Compound	Symmetry	Case	Theory	Remark	Valence band maximum below the vacuum level [eV]	experiment
In2O3	C2/m	(100) facet, 6.4 Å thick	r2SCAN+D3(BJ)	-	6.80	In2O3 (Ia-3): ionisation energy 8.15 eV
Bi2Te4Zn	R-3m	isolated sheet, number of layers: 2	PW91	-	4.83	-
Bi2O2Se	I4/mmm	(101) facet, 11.1 Å thick	DFT (PBEsol)	-	4.60	Bi2O2Se (I4/mmm): ionisation energy 5.1 eV (n-type, valence band level)
alpha-CdO4S	-	(100) facet, 16.3 Å thick	r2SCAN+D3(BJ)	-	7.92	-
WSSe	R3m	sheet, 3 layers	DFT-LDA	doubtful	4.09	-
WTiMoS6	Cm	sheet, 1 layer	optB88-vdW	-	6.33	-
CuPt-type In0.5Ga0.5As	-	(11-20) facet, 6.2 Å thick	HSE06 hybrid DFT	-	5.34	-
ordered Ga0.5Al0.5BN2	P3m1	(11-20) facet, 5.8 Å thick	DFT (PBE)	-	5.08	-
AlO2Rb	Pna21	(100) facet, 8.5 Å thick	DFT-LDA	-	3.49	-
ordered GaTe0.5Se0.5	P-3m1	isolated sheet, number of layers: 2	vdW-DF-cx	-	4.97	-
InScO3	C2/m	(001) surface, 13.1 Å film	DFT (PBEsol)	-	6.50	-
GaInS3	R3c	(11-20) facet, 9.5 Å thick	DFT (PBEsol)	-	6.46	-
Cu2InO4Sc	P-3m1	(11-20) facet, 8.3 Å thick	DFT (PBE)	-	4.45	-
ordered In0.5Ga0.5S0.5Te0.5	Pmn21	(100) facet, 8.2 Å thick	DFT (PBEsol)	-	5.41	-
S2W	-	isolated sheet	DFT (PBEsol)	-	5.74	-
Ba3O6Sc2	I4/mmm	(101) facet, 8.1 Å thick	DFT (PBEsol)	-	4.29	-